First-principles data

PBEsol run on Fe₃RuPt₄ in I4/mmm, tetragonal (remark: not the ground state) finished: polycrystalline Poisson's ratio ν (Hill average) = 0.285, speed of sound (longitudinal, polycrystalline) = 5.130 km s⁻¹, shear sound speed (polycrystalline) = 2.811 km s⁻¹, ΘD (elastic) = 390.3 K
PBEsol run on Sr2Mn2SnGe in Imma (remark: not the ground state) finished: polycrystalline Poisson's ratio ν (Hill average) = 0.256, speed of sound (longitudinal, polycrystalline) = 3.666 km s⁻¹, shear sound speed (polycrystalline) = 2.099 km s⁻¹, ΘD (elastic) = 238.9 K
PBEsol run on CsRbSe in F4̄3m, cubic finished: polycrystalline Poisson's ratio ν (Hill average) = 0.325, speed of sound (longitudinal, polycrystalline) = 2.461 km s⁻¹, shear sound speed (polycrystalline) = 1.253 km s⁻¹, ΘD (elastic) = 117.5 K
SOGGA run on CoRu₇ in Fm3̄m, cubic finished: polycrystalline Poisson's ratio ν (Hill average) = 0.236, speed of sound (longitudinal, polycrystalline) = 7.198 km s⁻¹, shear sound speed (polycrystalline) = 4.229 km s⁻¹, ΘD (elastic) = 595.3 K
r²SCAN run on Nb₂CrCu in Fm3̄m, cubic finished: polycrystalline Poisson's ratio ν (Hill average) = 0.402, speed of sound (longitudinal, polycrystalline) = 5.510 km s⁻¹, shear sound speed (polycrystalline) = 2.234 km s⁻¹, ΘD (elastic) = 306.1 K
LDA run on NbRuBi in F4̄3m, cubic finished: polycrystalline Poisson's ratio ν (Hill average) = 0.361, speed of sound (longitudinal, polycrystalline) = 4.689 km s⁻¹, shear sound speed (polycrystalline) = 2.184 km s⁻¹, ΘD (elastic) = 271.2 K
PBEsol run on Zr₂MgAl in Pmmm, orthorhombic finished: polycrystalline Poisson's ratio ν (Hill average) = 0.302, speed of sound (longitudinal, polycrystalline) = 5.415 km s⁻¹, shear sound speed (polycrystalline) = 2.885 km s⁻¹, ΘD (elastic) = 353.8 K
r²SCAN run on NbAgNi₄ in F4̄3m, cubic finished: polycrystalline Poisson's ratio ν (Hill average) = 0.300, speed of sound (longitudinal, polycrystalline) = 5.986 km s⁻¹, shear sound speed (polycrystalline) = 3.201 km s⁻¹, ΘD (elastic) = 459.6 K